Computed values

Within DFT (PBEsol), ordered Ba₀.₈₇₅Sr₀.₁₂₅O (space group P6̄m2) is found to have a ne − no of 0.056.
Within r2SCAN+D3(BJ)-ATM, CuBiS₂ (space group Pnma) (at a pressure of 4.5 GPa) is found to have a calculated band gap of 0.71 eV. In the lab, CuBiS2 (Pnma) at ambient pressure shows a band gap of 1.65 eV.
ScIn2AlN4 (space group Cmmm) was studied in DFT (r2SCAN), where its unit cell dimension a equals 6.354 angstrom, its length of lattice vector b equals 8.966 angstrom, its unit-cell parameter c equals 3.191 angstrom, its density ρ equals 6.532 g/cm³ and its average nearest-neighbor distance equals 2.188 angstrom.
Pd₂Cl₅F₃ (space group Cm) was studied in hybrid DFT (HSE06), where its volume per atom equals 19.9 Å3/atom.
Ga₄SeSTe₄ (space group P1) was studied in DD-RSH-CAM, where its calculated band gap equals 2.31 eV.
CrRh₂ (space group Cmcm) was studied in SevenNet-0 (machine-learned potential) (remark: doubtful: it relaxed to a cell whose proportions differ from the given one's by over 8%), where its wavenumber of the lowest-lying optical phonon at the Brillouin zone centre (negative if imaginary) equals 22.87 cm^-1.
Co₂PtNiSi₂ (space group P4̄m2) was studied in HISS, where its electronic DOS in a window of about ±0.4 eV centered on the Fermi energy equals 0.311 states/eV per atom.
Within DFT (PBEsol), tetragonal lead titanate (space group P4mm) ([001], [100] shear strain component = +2.25%) (remark: without LO-TO splitting) is found to have a highest Γ-point phonon frequency of 677 cm^-1. Experiment gives unstrained PbTiO3 (tetragonal, P4mm) a highest zone-centre phonon of 794 cm⁻¹ (single crystal, A1(LO3) mode, Raman).
Within DFT (r2SCAN), Al3P2As (space group I-4m2) (+1% biaxial strain in the (001) plane) is found to have a strain energy of 1.729 meV/atom and a direction-averaged in-plane stress σip (positive for tension) of 1.294 GPa.
LiIrSe₂ (space group R3̄m) (biaxial ε∥ = -1.5%, (112̄0) plane) was studied in hybrid DFT (HSE06), where its calculated band gap equals 1.61 eV.
In₂P₂S₂Te₅Se (space group P1) (+0.5% strain applied along the [010] axis) was studied in DFT (r2SCAN) (remark: doubtful: two programs disagree under PBEsol), where its unit-cell parameter c equals 8.737 angstrom.
magnesium selenide (MgSe) (space group R3m) (+1% strain applied along the [11̄00] axis) was studied in DFT (r2SCAN), where its low-frequency dielectric constant equals 6.7.
Within DFT (r2SCAN), CsYSe₂ (space group R3m) is found to have a calculated direct gap Eg,dir of 2.832 eV.
Ir₃Ga₂Al (space group P4/mmm) (biaxial ε∥ = +0.75%, (001) plane) was studied in DFT (PBEsol), where its volume per atom equals 13.7 Å3/atom.
Within DFT (r2SCAN), RbCsSc2S4 (space group P-6m2) is found to have a density ρ of 3.611 g/cm³, an average nearest-neighbor distance of 2.807 angstrom, a unit cell dimension a of 3.863 angstrom, a unit-cell parameter c of 15.53 angstrom and an average Cs-site bond length (6 nearest neighbors) of 3.423 angstrom.
TaP (space group I41md) (-2.4% uniaxial strain along [110], other dimensions held) was studied in DFT (PBEsol), where its wavenumber of the lowest-lying optical phonon at the Brillouin zone centre (negative if imaginary) equals 147.0 cm^-1.